{"compound": "La4AuGa", "space_group": "P4/mmm", "method": "r2SCAN+SOC", "volume [Å³/atom]": 29.5}